Simulation summary

amorphous SiO2, one H2 molecule, at one cell's bottleneck, in a ring of 7 Si and 7 O atoms, centred 2.05 Å from the nearest atom of the undisturbed glass, closest contact H to O 2.40 Å, at the transition state by r2SCAN+rVV10 (remark: a learned potential made the glass) -> highest harmonic normal-mode frequency of the gas species with the glass network fixed 4420 cm^-1, 2nd highest harmonic eigenfrequency of the guest with the glass immobilised 670 cm^-1, 3rd highest harmonic normal-mode frequency of the gas species with the glass network fixed 410 cm^-1, 4th highest harmonic frequency of the guest (host atoms fixed) 340 cm^-1, 5th highest harmonic frequency of the guest (host atoms fixed) 260 cm^-1
amorphous Al3O3N, one Ar atom, at one cell's lowest site, centred 2.08 Å from the nearest atom of the undisturbed glass, closest contact Ar to Al 2.39 Å, at rest by r2SCAN+rVV10 (remark: a learned potential made the glass) -> highest harmonic normal-mode frequency of the gas species with the glass network fixed 290 cm^-1, 2nd highest harmonic eigenfrequency of the guest with the glass immobilised 220 cm^-1, 3rd highest harmonic normal-mode frequency of the gas species with the glass network fixed 160 cm^-1
amorphous Si<sub>28</sub>B<sub>24</sub>N<sub>54</sub>C<sub>8</sub>H<sub>10</sub> cell representing SiBCN with 8 at.% H, one triplet O2 molecule, at rest in the lowest-energy site of one cell, centered 3 Å from the nearest atom of the pristine glass, shortest contact O–H 2.60 Å by r2SCAN+rVV10 (remark: the glass is a bond-switching model; the search can miss sites where the gas takes an electron or reacts) -> highest harmonic normal-mode frequency of the gas species with the glass network fixed 1600 cm^-1, 2nd highest harmonic eigenfrequency of the guest with the glass immobilised 110 cm^-1, 3rd highest harmonic normal-mode frequency of the gas species with the glass network fixed 100 cm^-1, 4th highest harmonic frequency of the guest (host atoms fixed) 80 cm^-1, 5th highest harmonic frequency of the guest (host atoms fixed) 70 cm^-1, 6th highest harmonic frequency of the guest (host atoms fixed) 40 cm^-1
FSG dielectric (SiOF) with [F] = 7 at.% (Si<sub>36</sub>F<sub>8</sub>O<sub>68</sub>), one HF molecule, at rest in the lowest-energy site of one cell, centered 2.65 Å from the nearest atom of the pristine glass, shortest contact H–O 1.71 Å by r2SCAN+rVV10 (remark: the glass is a bond-switching model) -> highest harmonic normal-mode frequency of the gas species with the glass network fixed 3610 cm^-1, 2nd highest harmonic eigenfrequency of the guest with the glass immobilised 740 cm^-1, 3rd highest harmonic normal-mode frequency of the gas species with the glass network fixed 600 cm^-1, 4th highest harmonic frequency of the guest (host atoms fixed) 170 cm^-1, 5th highest harmonic frequency of the guest (host atoms fixed) 90 cm^-1, 6th highest harmonic frequency of the guest (host atoms fixed) 80 cm^-1
Si<sub>36</sub>O<sub>75</sub>H<sub>6</sub> model of amorphous SiO<sub>2</sub> with a 1:6 OH-to-Si ratio, one CO2 molecule, static, min.-energy site, 1 cell, d(center–nearest atom) = 3.02 Å in pristine glass, min. contact d(O···O) = 2.99 Å by r2SCAN+rVV10 (remark: the glass is a bond-switching model) -> highest harmonic normal-mode frequency of the gas species with the glass network fixed 2410 cm^-1, 2nd highest harmonic eigenfrequency of the guest with the glass immobilised 1350 cm^-1, 3rd highest harmonic normal-mode frequency of the gas species with the glass network fixed 640 cm^-1, 4th highest harmonic frequency of the guest (host atoms fixed) 630 cm^-1, 5th highest harmonic frequency of the guest (host atoms fixed) 110 cm^-1, 6th highest harmonic frequency of the guest (host atoms fixed) 100 cm^-1
H-free a-SiO_xC_y with 9 at.% C (cell composition Si<sub>42</sub>C<sub>10</sub>O<sub>64</sub>), one He atom, transition state at the bottleneck of one cell, in a ring of 10 Si, 1 C and 9 O atoms, centered 2.34 Å from the nearest atom of the unperturbed glass, shortest contact He–O 2.38 Å by r2SCAN+rVV10 (remark: the glass is a bond-switching model) -> highest harmonic normal-mode frequency of the gas species with the glass network fixed 400 cm^-1, 2nd highest harmonic eigenfrequency of the guest with the glass immobilised 140 cm^-1
HfAl<sub>2</sub>O<sub>5</sub> glass, one He atom, transition state at the bottleneck of one cell, in a ring of 4 Al, 2 Hf and 6 O atoms, centered 1.83 Å from the nearest atom of the unperturbed glass, shortest contact He–O 2.07 Å by r2SCAN+rVV10 (remark: a learned potential made the glass) -> highest harmonic normal-mode frequency of the gas species with the glass network fixed 710 cm^-1, 2nd highest harmonic eigenfrequency of the guest with the glass immobilised 510 cm^-1
hydrogenated amorphous silicon carbonitride (SiCN:H) with 39% H (modelled as Si36N22C28H54), one CO molecule, at one cell's lowest site, centred 2.22 Å from the nearest atom of the undisturbed glass, closest contact O to H 2.52 Å, at rest by r2SCAN+rVV10 (remark: the glass is a bond-switching model; for the intact gas, which may also react with the glass) -> highest harmonic normal-mode frequency of the gas species with the glass network fixed 2150 cm^-1, 2nd highest harmonic eigenfrequency of the guest with the glass immobilised 160 cm^-1, 3rd highest harmonic normal-mode frequency of the gas species with the glass network fixed 130 cm^-1, 4th highest harmonic frequency of the guest (host atoms fixed) 130 cm^-1, 5th highest harmonic frequency of the guest (host atoms fixed) 90 cm^-1, 6th highest harmonic frequency of the guest (host atoms fixed) 60 cm^-1